[PBE+U] KEuHfCrO₆ (space group F4̄3m, cubic): maximum atom-resolved spin moment = 6.569 μ_B
[PBE+U] Ba₂Fe₃AgO₆ (space group Fmmm, orthorhombic): maximum atom-resolved spin moment = 3.700 μ_B
[DFT-PBE] cubic potassium manganese fluoride, at the lattice parameters of RbMnF₃: maximum atom-resolved spin moment = 4.542 μ_B; vs expt.: unstrained KMnF3 (perovskite, Pm-3m): ordered moment 5.1 μB (for Mn, neutron diffraction)
[PBE+U] SrLu₂Mn₂O₇ (space group C2/m, monoclinic): maximum atom-resolved spin moment = 3.970 μ_B
[DFT-r2SCAN] KFeGeO4 (space group P31c): maximum atom-resolved spin moment = 4.040 μ_B
[PBE+U] lithiophilite (lithium manganese phosphate): maximum atom-resolved spin moment = 4.650 μ_B; vs expt.: ordered moment 5.2 μB (olivine, for Mn, neutron diffraction)
[DFT-r2SCAN] Na₂CoTi₃O₈ (space group R3, rhombohedral): maximum atom-resolved spin moment = 2.620 μ_B
[mBJ] gamma-HMnO₂, applied [100]–[010] shear of +0.75%: maximum atom-resolved spin moment = 3.592 μ_B